At the ωB97M-V//ωB97X-D3(BJ) level, the gas-phase dissociative ionization e⁻ + BF2(OH2) → BF(OH2)⁺ + F + 2 e⁻ (remark: not checked against measurements) shows a thermochemical onset at 0 K of 12.97 eV.

At the LDA level, wurtzite AlN with La on 8.33% of the cation sites ((0001) film at +2% biaxial strain, one quasi-random Al44La4N48 cell) (remark: not checked against measurements) shows a static relative permittivity εr normal to c at constant strain of 10.20 and a static dielectric tensor component ε33 at fixed strain of 12.40.